Simulation summary

According to mTASK, Ni2Co5Ru3 in Amm2, no. 38 has a net magnetic moment μ of 1.38 μB per atom.
According to r²SCAN+D3(BJ), Sn2PtS5Se in Cm, no. 8 has a calculated lowest direct band-gap energy E_dir of 1.582 eV.
At the PBEsol level, CaFe4Sb12 in Im-3 shows an average DOS within approximately ±0.4 eV of the Fermi level of 0.708 states/eV per atom, a spin polarization near the Fermi level of -44.79 % and a max. atomic spin moment ms of 0.542 μB.
According to AM05, layered perovskite Sr2MoO4 in I4/mmm has an average DOS within approximately ±0.4 eV of the Fermi level of 0.366 states/eV per atom.